Ti₂Se₃Te in P3̄m1, #164 / PBE+D3(BJ) / mean atomic volume: 21.5 A^3/atom
Ti₁₂In₂TlSn in P6̄m2, #187, +1.5% uniaxial strain along [0001] / PET-MAD-S 1.6 (machine-learned potential) / mean atomic volume: 18.1 A^3/atom